Calculated properties

| crystal | space group | theory | occupation n_2p per O atom | occupied O 2p band center relative to the valence band maximum [eV] |
|---|---|---|---|---|
| La4MgSi3O13 | P6_3, no. 173 | DFT (r2SCAN) | 5.0 | -1.98 |